First-principles data

| formula | symmetry | case | method | remark | result |
|---|---|---|---|---|---|
| Mo2ZrSe5Te | P3m1 | on the lattice of Hf2ZrSe5Te | r2SCAN+rVV10 | - | nearest-neighbor distance averaged over all atoms 2.664 Å; average Mo-site bond length (6 nearest neighbors) 2.665 Å |
| VW3Se8 | Pmm2 | -1.5% biaxial strain in the (010) plane, other dimensions held | r2SCAN+D3(BJ) | - | nearest-neighbor distance averaged over all atoms 2.499 Å; shortest Se nearest-neighbour distance 2.460 Å; distance from Se to its farthest first-shell neighbor 2.522 Å |
| pyrochlore Lu2Pt2O7 | - | (111)-plane biaxial strain: -3.6%, cell clamped out of plane | r2SCAN meta-GGA | - | nearest-neighbor distance averaged over all atoms 2.017 Å; shortest O nearest-neighbour distance 1.972 Å; distance from O to its farthest first-shell neighbor 2.161 Å |
| HfTi5Sn2O | Cm | on the lattice of Ti5CrSn2O | r2SCAN meta-GGA | - | nearest-neighbor distance averaged over all atoms 2.241 Å; average Hf-site bond length (first coordination sphere) 2.119 Å |
| V5Re6Si | #65 | lattice fixed to that of V5Mn6Si | r2SCAN meta-GGA | - | nearest-neighbor distance averaged over all atoms 2.572 Å; average Re-site bond length (8 nearest neighbors) 2.581 Å |
| PtCoGeSi | #6 | lattice fixed to that of PtPdGeSi | r2SCAN meta-GGA | - | nearest-neighbor distance averaged over all atoms 2.389 Å; average Co-site bond length (10 nearest neighbors) 2.661 Å |
| TaTi2S2Se4 | #8 | lattice fixed to that of TaSn2S2Se4 | r2SCAN+D3(BJ) | - | nearest-neighbor distance averaged over all atoms 2.515 Å; average Ti-site bond length (6 nearest neighbors) 2.602 Å |
| Ba3In2As2P2 | #8 | (001)-plane biaxial strain: +1.5%, cell clamped out of plane | HSE06 hybrid DFT | - | nearest-neighbor distance averaged over all atoms 2.791 Å; shortest Ba nearest-neighbour distance 3.116 Å; distance from Ba to its farthest first-shell neighbor 3.822 Å |
| Li8Ge | #139 | - | r2SCAN meta-GGA | doubtful | nearest-neighbor distance averaged over all atoms 2.610 Å; unit-cell parameter a 8.470 Å; c lattice constant 4.413 Å; average Ge-site bond length (12 nearest neighbors) 2.786 Å |
| Ga4BAs4Sb | #160 | lattice fixed to that of Ga4BP4Sb | r2SCAN meta-GGA | - | nearest-neighbor distance averaged over all atoms 2.322 Å; average As-site bond length (4 nearest neighbors) 2.347 Å |
| RbYbSe2 | #194 | lattice fixed to that of KYbSe2 | GGA-PBEsol | - | nearest-neighbor distance averaged over all atoms 2.914 Å; average Rb-site bond length (6 nearest neighbors) 3.278 Å |
| Y5Cu4Ga | #123 | uniaxially strained by +2.4% along [001], zero transverse strain | r2SCAN meta-GGA | - | nearest-neighbor distance averaged over all atoms 3.033 Å; shortest Cu nearest-neighbour distance 3.022 Å; distance from Cu to its farthest first-shell neighbor 3.033 Å |
| Ca4SbS2Cl | I4/mmm | on the lattice of Ca4AsS2Cl | HSE06 hybrid DFT | - | nearest-neighbor distance averaged over all atoms 2.889 Å; average Sb-site bond length (6 nearest neighbors) 2.912 Å |
| Sc4AsSe3 | Cmmm | +3% uniaxial strain along [010], other dimensions held | r2SCAN meta-GGA | - | nearest-neighbor distance averaged over all atoms 2.713 Å; shortest Se nearest-neighbour distance 2.741 Å; distance from Se to its farthest first-shell neighbor 2.947 Å |
| Ge5Si10C | #156 | (0001)-plane biaxial strain: +2%, cell clamped out of plane | r2SCAN meta-GGA | - | nearest-neighbor distance averaged over all atoms 2.324 Å; shortest Si nearest-neighbour distance 1.930 Å; distance from Si to its farthest first-shell neighbor 2.434 Å |
| TiSnZrS6 | #163 | lattice fixed to that of TiSnPtS6 | r2SCAN+rVV10 | - | nearest-neighbor distance averaged over all atoms 2.462 Å; average Zr-site bond length (6 nearest neighbors) 2.552 Å |
| In3Ga2Sb5 | I-4m2 | +1.5% shear strain between [110] and [001] | r2SCAN meta-GGA | - | nearest-neighbor distance averaged over all atoms 2.738 Å; shortest In nearest-neighbour distance 2.810 Å; distance from In to its farthest first-shell neighbor 2.826 Å |
| dizirconium silicide | #62 | (001)-plane biaxial strain: +2.4%, cell clamped out of plane | r2SCAN meta-GGA | - | nearest-neighbor distance averaged over all atoms 2.793 Å; shortest Zr nearest-neighbour distance 2.745 Å; distance from Zr to its farthest first-shell neighbor 3.320 Å |
| GeWSSe3 | #6 | lattice fixed to that of SnWSSe3 | r2SCAN+rVV10 | - | nearest-neighbor distance averaged over all atoms 2.422 Å; average Ge-site bond length (6 nearest neighbors) 2.666 Å |
| Ga5Al2P4Sb3 | #160 | (10-10)-plane biaxial strain: +2.4%, cell clamped out of plane | r2SCAN meta-GGA | - | nearest-neighbor distance averaged over all atoms 2.469 Å; shortest Sb nearest-neighbour distance 2.601 Å; distance from Sb to its farthest first-shell neighbor 2.719 Å |
| GeS3 | #11 | lattice fixed to that of GeSe3 | r2SCAN+rVV10 | - | nearest-neighbor distance averaged over all atoms 2.162 Å; average S-site bond length (first coordination sphere) 2.408 Å |
| ordered CdS0.6Se0.4 | #71 | under +0.75% shear between [001] and [100] | HSE06 hybrid DFT | - | nearest-neighbor distance averaged over all atoms 2.732 Å; shortest Cd nearest-neighbour distance 2.714 Å; distance from Cd to its farthest first-shell neighbor 2.877 Å |
| tetragonal scheelite bismuth vanadate | - | (001)-plane biaxial strain: +1.6%, cell clamped out of plane | HSE06 hybrid DFT | - | nearest-neighbor distance averaged over all atoms 1.843 Å; shortest O nearest-neighbour distance 1.717 Å; distance from O to its farthest first-shell neighbor 1.717 Å |
| In2Al4P3Bi3 | #156 | lattice fixed to that of In2Al4P3Sb3 | r2SCAN meta-GGA | - | nearest-neighbor distance averaged over all atoms 2.492 Å; average Bi-site bond length (4 nearest neighbors) 2.709 Å |